With r2SCAN, we obtain for Th2Pd2In [#127] a rms displacement along one axis at 0 K (Th) of 0.032 Å, a rms displacement along one axis at 0 K (Pd) of 0.042 Å and a rms displacement along one axis at 0 K (In) of 0.042 Å. With r2SCAN, we obtain for SrGe2B2O8 [#62] a rms displacement along one axis at 0 K (Sr) of 0.041 Å, a rms displacement along one axis at 0 K (Ge) of 0.034 Å, a rms displacement along one axis at 0 K (B) of 0.051 Å and a rms displacement along one axis at 0 K (O) of 0.057 Å. Calculations on CsSr2Cl5 [#71] with r²SCAN+rVV10 yield a rms displacement along one axis at 0 K (Cs) of 0.053 Å, a rms displacement along one axis at 0 K (Sr) of 0.046 Å and a rms displacement along one axis at 0 K (Cl) of 0.063 Å. Calculations on LaCuSe2 [#14] with r2SCAN yield a rms displacement along one axis at 0 K (La) of 0.037 Å, a rms displacement along one axis at 0 K (Cu) of 0.055 Å and a rms displacement along one axis at 0 K (Se) of 0.042 Å. With r2SCAN, we obtain for Ba3Al2N4 [#52] a rms displacement along one axis at 0 K (Ba) of 0.039 Å, a rms displacement along one axis at 0 K (Al) of 0.045 Å and a rms displacement along one axis at 0 K (N) of 0.061 Å. With r²SCAN+rVV10, we obtain for ordered HfSe1.5S0.5 [#31] a rms displacement along one axis at 0 K (Hf) of 0.035 Å, a rms displacement along one axis at 0 K (Se) of 0.040 Å and a rms displacement along one axis at 0 K (S) of 0.048 Å. Calculations on ordered AgGa0.5Al0.5Te2 [#82] with r²SCAN+rVV10 yield a rms displacement along one axis at 0 K (Ag) of 0.053 Å, a rms displacement along one axis at 0 K (Ga) of 0.047 Å, a rms displacement along one axis at 0 K (Al) of 0.055 Å and a rms displacement along one axis at 0 K (Te) of 0.042 Å. Calculations on Al4Cr2O9 [#165] with r²SCAN+U yield a rms displacement along one axis at 0 K (Al) of 0.041 Å, a rms displacement along one axis at 0 K (Cr) of 0.034 Å and a rms displacement along one axis at 0 K (O) of 0.048 Å. Calculations on Er2ZnS4 [#62] with r2SCAN yield a rms displacement along one axis at 0 K (Er) of 0.036 Å, a rms displacement along one axis at 0 K (Zn) of 0.049 Å and a rms displacement along one axis at 0 K (S) of 0.051 Å. Calculations on Ru2O3F3 [#148] with r2SCAN yield a rms displacement along one axis at 0 K (Ru) of 0.031 Å, a rms displacement along one axis at 0 K (O) of 0.058 Å and a rms displacement along one axis at 0 K (F) of 0.061 Å. With r²SCAN+rVV10, we obtain for Ca2CdSb2 [Pnma] a rms displacement along one axis at 0 K (Ca) of 0.059 Å, a rms displacement along one axis at 0 K (Cd) of 0.044 Å and a rms displacement along one axis at 0 K (Sb) of 0.041 Å. Calculations on NaLiSiF6 [P312] with r2SCAN yield a rms displacement along one axis at 0 K (Na) of 0.066 Å, a rms displacement along one axis at 0 K (Li) of 0.087 Å, a rms displacement along one axis at 0 K (Si) of 0.046 Å and a rms displacement along one axis at 0 K (F) of 0.063 Å. Calculations on Sr3Cr2TiO9 [#5] with r²SCAN+U yield a rms displacement along one axis at 0 K (Sr) of 0.039 Å, a rms displacement along one axis at 0 K (Cr) of 0.035 Å, a rms displacement along one axis at 0 K (Ti) of 0.038 Å and a rms displacement along one axis at 0 K (O) of 0.057 Å. Calculations on Na3WO4Cl [#129] with r2SCAN yield a rms displacement along one axis at 0 K (Na) of 0.068 Å, a rms displacement along one axis at 0 K (W) of 0.033 Å, a rms displacement along one axis at 0 K (O) of 0.066 Å and a rms displacement along one axis at 0 K (Cl) of 0.060 Å. Calculations on feldspar-type SrGa2Si2O8 with r2SCAN yield a rms displacement along one axis at 0 K (Sr) of 0.047 Å, a rms displacement along one axis at 0 K (Ga) of 0.039 Å, a rms displacement along one axis at 0 K (Si) of 0.043 Å and a rms displacement along one axis at 0 K (O) of 0.062 Å. Calculations on Sr3CoN3 [#176] with r2SCAN yield a rms displacement along one axis at 0 K (Sr) of 0.041 Å, a rms displacement along one axis at 0 K (Co) of 0.041 Å and a rms displacement along one axis at 0 K (N) of 0.061 Å. With r²SCAN+rVV10, we obtain for La4N2Te2Se [#12] a rms displacement along one axis at 0 K (La) of 0.035 Å, a rms displacement along one axis at 0 K (N) of 0.059 Å, a rms displacement along one axis at 0 K (Te) of 0.041 Å and a rms displacement along one axis at 0 K (Se) of 0.042 Å. Calculations on Ho2Cu2In [P4/mbm] with r2SCAN yield a rms displacement along one axis at 0 K (Ho) of 0.036 Å, a rms displacement along one axis at 0 K (Cu) of 0.047 Å and a rms displacement along one axis at 0 K (In) of 0.042 Å. With r²SCAN+U, we obtain for CuCoO3 [#148] a rms displacement along one axis at 0 K (Cu) of 0.035 Å, a rms displacement along one axis at 0 K (Co) of 0.032 Å and a rms displacement along one axis at 0 K (O) of 0.049 Å. With r2SCAN, we obtain for Cu2HgGeSe3S [#8] a rms displacement along one axis at 0 K (Cu) of 0.055 Å, a rms displacement along one axis at 0 K (Hg) of 0.045 Å, a rms displacement along one axis at 0 K (Ge) of 0.042 Å, a rms displacement along one axis at 0 K (Se) of 0.043 Å and a rms displacement along one axis at 0 K (S) of 0.051 Å. With r2SCAN, we obtain for fergusonite YNbO4 [#15] a rms displacement along one axis at 0 K (Y) of 0.035 Å, a rms displacement along one axis at 0 K (Nb) of 0.033 Å and a rms displacement along one axis at 0 K (O) of 0.056 Å. Calculations on Pb2CdBr6 [#147] with r²SCAN+rVV10 yield a rms displacement along one axis at 0 K (Pb) of 0.044 Å, a rms displacement along one axis at 0 K (Cd) of 0.050 Å and a rms displacement along one axis at 0 K (Br) of 0.052 Å. Calculations on RhF3 [#167] with r2SCAN yield a rms displacement along one axis at 0 K (Rh) of 0.031 Å and a rms displacement along one axis at 0 K (F) of 0.057 Å. Calculations on CoGe(BO3)2 [#148] with r²SCAN+U yield a rms displacement along one axis at 0 K (Co) of 0.039 Å, a rms displacement along one axis at 0 K (Ge) of 0.032 Å, a rms displacement along one axis at 0 K (B) of 0.049 Å and a rms displacement along one axis at 0 K (O) of 0.050 Å. Calculations on Cu2FeAlO4 [#164] with r²SCAN+U yield a rms displacement along one axis at 0 K (Cu) of 0.047 Å, a rms displacement along one axis at 0 K (Fe) of 0.039 Å, a rms displacement along one axis at 0 K (Al) of 0.043 Å and a rms displacement along one axis at 0 K (O) of 0.050 Å. With r²SCAN+U, we obtain for langbeinite-type K2Ni2(SO4)3 a rms displacement along one axis at 0 K (K) of 0.066 Å, a rms displacement along one axis at 0 K (Ni) of 0.042 Å, a rms displacement along one axis at 0 K (S) of 0.041 Å and a rms displacement along one axis at 0 K (O) of 0.067 Å. Calculations on Zn2GeSiP4 [I-4] with r2SCAN yield a rms displacement along one axis at 0 K (Zn) of 0.045 Å, a rms displacement along one axis at 0 K (Ge) of 0.039 Å, a rms displacement along one axis at 0 K (Si) of 0.047 Å and a rms displacement along one axis at 0 K (P) of 0.047 Å. Calculations on CrB-type TaB with r2SCAN yield a rms displacement along one axis at 0 K (Ta) of 0.024 Å and a rms displacement along one axis at 0 K (B) of 0.053 Å. With r2SCAN, we obtain for Pa6NpN12 [#148] a rms displacement along one axis at 0 K (Pa) of 0.025 Å, a rms displacement along one axis at 0 K (Np) of 0.023 Å and a rms displacement along one axis at 0 K (N) of 0.056 Å. Calculations on Ca2GaTaO6 [P21/c] with r2SCAN yield a rms displacement along one axis at 0 K (Ca) of 0.048 Å, a rms displacement along one axis at 0 K (Ga) of 0.035 Å, a rms displacement along one axis at 0 K (Ta) of 0.026 Å and a rms displacement along one axis at 0 K (O) of 0.055 Å. With r2SCAN, we obtain for NdCrS3 [#62] a rms displacement along one axis at 0 K (Nd) of 0.035 Å, a rms displacement along one axis at 0 K (Cr) of 0.041 Å and a rms displacement along one axis at 0 K (S) of 0.048 Å. Calculations on KTbS2 [#166] with r²SCAN+rVV10 yield a rms displacement along one axis at 0 K (K) of 0.059 Å, a rms displacement along one axis at 0 K (Tb) of 0.035 Å and a rms displacement along one axis at 0 K (S) of 0.051 Å.